P63mc GaN containing 2.7×10²¹ cm⁻³ of Hg_Ga substitutional defects (6.25% of Ga sites), neutral dopants in a periodic supercell, undoped r2SCAN lattice parameters, without SOC
functional: r2SCAN meta-GGA
remark: not checked against measurements; the valence band edge is ill-defined
ΔE_VBM (doped − undoped, lowest sublevel, maj. spin): -0.285 eV
majority-spin spectral weight of the lowest VBM sublevel: 27 %
ΔE on doping, 2nd-lowest split VBM level (majority spin): 0.160 eV
2nd-lowest E_v sublevel spectral weight (majority spin): 62 %

wurtzite GaN [P63mc], Sr on Ga's site, charge 0, spin 1/2, about Cs symmetry, nucleus: Sr with 5 N at 2.31 to 3.05 Å, part of the defect, 2.32 Å from the atom with the most spin
functional: HSE06 hybrid DFT
C_Q(⁸⁷Sr): 54.9 MHz
quadrupole asymmetry parameter: 0.13
local spin population from Voronoi analysis: 0.047 electrons
spin-up minus spin-down s occupation in the atom's PAW sphere: 0.001 electrons
site-projected net spin of p character (PAW sphere): 0.024 electrons
atomic d spin population ρ_d (PAW sphere): 0.041 electrons

the aqueous cleavage of the Si-N bond of Si(OPO(OH)2)(OH)2-NHSiH3 (a cluster model of nitride in phosphoric acid) by H2F3⁻, 3 further explicit waters, etchant at 1 mol/L, associative path
functional: PBE0-D3(BJ)/SMD//B3LYP-D4
remark: this method missed its lab check
ΔG(separated reactants → reactant complex) at 25 °C: -25.6 kJ/mol
ΔG‡(TS1) vs. separated reactants (Si–F formation + H transfer, 25 °C): 2.8 kJ/mol
G_rel of the intermediate (adduct, 25 °C, separated reactants as reference): -46.1 kJ/mol
free energy of the second transition state (Si–N bond breaking) relative to the isolated reactants at 25 °C: -40.3 kJ/mol
Gibbs free energy of the product complex relative to the separated reactants at 25 °C: -93.3 kJ/mol

gadolinium-doped wurtzite GaN (33.3% of cation sites), (0001) film, ε_xx = ε_yy = 0%, single SQS cell (Ga32Gd16N48), lowest unconstrained switching pathway found, 48 f.u. switched
functional: r2SCAN meta-GGA
remark: not checked against measurements
polarization switching barrier: 44.0 meV per formula unit

Co(CO)3(NO)* ⟶ Co(CO)2(NO)* + CO* on Co/Si-terminated CoSi(100) with an I areal density of 4.3 atoms per nm², slab cell with a surface area of 1.17 nm²
functional: rev-vdW-DF2
remark: this method missed its lab check on clean surfaces' barriers; the barrier may be far too high, as the top wasn't joined to the reactant; any barrier to entering the layer is left out; no saddle, as the path falls straight to the products
energy of the highest point on the proposed path relative to the gas-phase reactant: -1.04 eV

ZnInGaO4 [R3m], Ta on In's site, ordered model, charge +2, no free-carrier scattering, 1e20 defects/cm³
functional: HSE06 (partly with r2SCAN force constants) + T-matrix and Boltzmann transport
remark: the same calculation in r2SCAN missed its lab check on dopants that give free carriers; the defect's scattering is probably a little low; the real, disordered material conducts heat much less well
average phonon-defect scattering rate at 1 THz due to force-constant changes only: 0.24 ns⁻¹
average phonon-defect scattering rate at 1.5 THz due to force-constant changes only: 1.6 ns⁻¹
average phonon-defect scattering rate at 2 THz due to force-constant changes only: 29 ns⁻¹

cubic Y2O3 [Ia-3], interstitial Co
functional: r2SCAN with HSE06 band edges
remark: a lower state may be missing; less sure for a partly filled d or f shell; an unsure finite-size correction; the carriers may be the host's own; a charge may not be stable; the host's gap may be too narrow
(4+/3+) level relative to the valence band maximum: 0.32 eV
(4+/3+) level's depth below the conduction band minimum: 5.33 eV

monoclinic ZrO2, Ta(Zr)–Sc(Zr) pair, charge -1, spin 1/2, about C1 symmetry, nucleus: Ta with 7 O at 2.02 to 2.24 Å, part of the defect and with the most spin
functional: DD-PBE0 on HSE06 geometries
remark: transition-metal guests' couplings missed their lab check; the orbital term is left out, and may be large; the isotropic part lacks core polarization
dipolar hyperfine coupling constant of ¹⁸¹Ta (T in A∥ = a_iso + 2T): 67.9 MHz

near-interface N vacancy in Al2O3/Al0.25Ga0.75N(0001), 1.5 Å inside Al0.25Ga0.75N from interface 1, Al2O3/Al0.25Ga0.75N on the (0001) Ga face
functional: r2SCAN meta-GGA
remark: one site in one model; the defect moves or rebonds away from this site; includes a wider rearrangement of the stack; an unsure charge correction; the same calculation in HSE06 missed its lab check
thermodynamic charge transition level ε(+3/+1) referenced to the Al0.25Ga0.75N valence band maximum: 1.75 eV

aqueous speciation reaction [Pt(OH)4(H2O)2] + NH3 = [Pt(NH3)(OH)4(H2O)] + H2O
functional: ωB97M-V/SMD//B3LYP-D4 with no outer waters
remark: not checked against measurements, and ωB97M-V/SMD's mean absolute error on binding constants is 9.3 log units
decimal logarithm of the equilibrium constant K at 25 °C: 12.9
standard reaction Gibbs energy at 25 °C: -73.8 kJ/mol

reaction H2O2 + Si(OH)3(OGe(OH)3) → Si(OH)3(OOH) + Ge(OH)4 in aqueous solution, 1 mol dm⁻³ in pure water, undissociated forms, no explicit solvent
functional: ωB97M-V/C-PCM//B3LYP-D4
remark: checked against only a few measurements
reaction free energy at 25 °C: 22.8 kJ/mol

amorphous Ga-Zn oxide (Ga:Zn = 1:2), O atom (bonded to 2 Ga and 2 Zn; 3.49 Å from the defect) at an O vacancy (charge +2; the missing O was bonded to 4 Zn; nearest metals Zn at 1.9 Å, Zn at 2.1 Å, Zn at 2.4 Å, Zn at 3.0 Å and Zn at 3.3 Å)
functional: LAK on r2SCAN geometries
remark: such values missed their lab check; a learned potential made the glass
NQCC C_Q for ¹⁷O: -3.34 MHz